Computed values

According to r²SCAN on HSE06 geometries, phosphorus incorporated on the germanium sublattice paired with hafnium incorporated on the germanium sublattice (PGe–HfGe) in α-quartz germanium dioxide (charge 0, spin 1/2, about C1 symmetry, nucleus: Ge with 4 O at 1.73 to 1.75 Å, 3.2 Å from the atom with the most spin) (remark: this charge is never the stable one) has a C_Q(⁷³Ge) of 11.1 MHz and a site spin magnetisation (Voronoi-cell integration) of 0.017 electrons.